{"formula": "Cd/1T-TiS2 monolayer with one upper-face S monovacancy (one Cd atom, no substrate)", "xc": "HSE06+rVV10 on r²SCAN+rVV10 geometries", "remark": "the same calculation in r2SCAN+rVV10 missed its lab check", "depth of the deepest binding site below the free-atom energy (positive if bound) [eV]": 1.11, "penetration transition-state energy vs. free atom [eV]": 1.38, "relative energy of the deepest site (zero: adatom on pristine sheet) [eV]": -0.74, "energy relative to an adatom on the pristine sheet at the transition state for passing through [eV]": 1.75}
{"formula": "amorphous InGaZnO4 (cooled at 270 K/ps)", "case": "O atom (neighbours Ga at 1.90 Å (which has 5 O), Ga at 2.04 Å (5 O), In at 2.12 Å (6 O), In at 2.30 Å (6 O)), defect-free, quenched sample 7, 1 eV broadening, energy scale calibrated to ZnO's measured peak", "xc": "r²SCAN with a full core hole", "remark": "not checked against measurements; a learned potential made the glass", "X-ray absorption cross-section σ at O K-edge peak 1 of 2 [Mb]": 1.12, "O K-edge XAS peak cross-section (peak 2 of 2) [Mb]": 0.79}
{"formula": "HfSiO4", "sg": "I41/amd", "case": "Al on Si's site next to Ti on Hf's site, charge -1, Cs symmetry", "xc": "DFT-r2SCAN", "interatomic distance d_Al–O from the defect Al, averaged over 4 adjacent O atoms [angstrom]": 1.734, "net integrated spin magnetization [Bohr magnetons]": 0}
{"formula": "Ir", "sg": "Fm-3m", "case": "Ti_Ir-H_i pair, supercell of 108 sites, pair distance 3.37 Å, 3 shared host neighbours, H with 6 neighbouring Ir", "xc": "DFT-r2SCAN", "minimum H-Ir distance [angstrom]": 1.94}
{"formula": "GaAs", "case": "Li–C defect pair (Li_i–C_As), charge 0, C3v symmetry, local vibrational mode: the 3rd highest of 4, 2-fold degenerate", "xc": "DFT-r2SCAN", "mode kinetic energy fraction on the defect Li": 0.90}
{"formula": "HCOOH adsorbed on chlorinated monoclinic HfO2(-111), with 2.3 terminal Cl and 6.9 bridging Cl per nm²", "case": "coverage 0.76 per nm², intact", "xc": "r²SCAN+rVV10", "surface deformation energy [eV]": 0.73, "energy cost of distorting the adsorbate from its free geometry to its adsorbed geometry [eV]": 0.13, "ΔE_int of the deformed adsorbate and slab [eV]": -1.37, "E_c^nl contribution to E_ads [eV]": -0.24, "adsorption ΔZPE [eV]": 0.06, "highest harmonic ν̃ of the adsorbate [cm⁻¹]": 3121}
{"formula": "Ru2Al3", "sg": "I4/mmm", "case": "P at an interstitial site (P_i), p(PH3) = p(H2) = 1 bar, assuming no compound formation", "xc": "r²SCAN+rVV10 on rescaled r²SCAN geometries", "remark": "not checked against measurements", "log₁₀ solubility of P (P/host atomic ratio) at 100 °C": -32.8, "log₁₀ solubility of P (P/host atomic ratio) at 400 °C": -18.2, "log₁₀ solubility of P (P/host atomic ratio) at 800 °C": -11.3}
{"formula": "amorphous Ga-Zn oxide (Ga:Zn = 2:1)", "case": "O atom (bonded to 2 Ga and 1 Zn; 3.63 Å from the defect) at an O vacancy holding one H (charge +1; as H on metal; the missing O was bonded to 3 Ga; nearest metals Ga at 1.7 Å, Ga at 2.1 Å, Ga at 3.0 Å, Ga at 3.0 Å and Zn at 3.1 Å)", "xc": "LAK on r²SCAN geometries", "remark": "such values missed their lab check; a learned potential made the glass", "¹⁷O quadrupole coupling C_Q (eQV_zz/h) [MHz]": 4.66}
{"formula": "molybdenum interstitial in amorphous Hf2Si2O5N2", "case": "most stable site in each amorphous cell, cell-averaged", "xc": "HSE06 on r²SCAN geometries", "remark": "not checked against measurements; a learned potential made the glass", "(4+/5+) charge transition level above the VBM [eV]": 0.58, "(3+/4+) charge transition level above the VBM [eV]": 1.05, "(2+/3+) charge transition level above the VBM [eV]": 2.09, "(0/2+) charge transition level above the VBM [eV]": 2.94}
{"formula": "the aqueous cleavage of the Si-O bond of Si(CH=CH2)(CH3)2-OSiH3 (a cluster model of a silylated oxide or low-k film) by HF2⁻", "case": "3 further explicit waters, etchant at 1 mol/L, associative path", "xc": "r²SCAN-D4/SMD//B3LYP-D4", "remark": "this method missed its lab check", "free energy of activation ΔG_act (25 °C, max. rise from reactants or any prior minimum) [kJ mol⁻¹]": 74.4, "log10 of the Eyring rate constant per bond (s⁻¹) at 25 °C and 1 M etchant": -0.2}
{"formula": "amorphous Ga2O3", "case": "Ga atom (bonded to 5 O; 3.90 Å from the defect) at an O vacancy with one H 2.6 Å away (charge -1; as H on metal; the missing O was bonded to 4 Ga; the metals nearest to the vacant site are Ga at 1.5 Å, Ga at 1.8 Å, Ga at 2.3 Å, Ga at 2.3 Å and Ga at 3.3 Å)", "xc": "LAK on r²SCAN geometries", "remark": "such values missed their lab check; a learned potential made the glass; metals trap two of the electrons", "⁷¹Ga QCC (C_Q) [MHz]": 17.5}
{"formula": "H-capped Si0.5Ge0.5(100)-(2×1) surface (one H per dimer atom) to which 0.8 O per nm² have been added", "case": "recoil ejection of SiHO from the surface, kick along the outward normal to the group SiHO as a whole with ligands that it shared with its neighbours, which has 1 Si-Si, 1 Si-Ge and 1 O-Si bonds to the surface and whose Si lies 1.38 Å below the highest atom, 1.22 nm² cell at 0 K", "xc": "r²SCAN molecular dynamics", "remark": "not checked against measurements", "est. post-escape outward K.E. of SiHO (recoil energy 10.59 eV) [eV]": 0.58}